{"formula": "AlInGa4Se3S3", "sg": "Cm", "xc": "PBE+D3(BJ)", "enthalpy of mixing ΔH_mix from the Cm end members In2Ga4Se3S3 and Al2Ga4Se3S3 [meV per atom]": 3.309}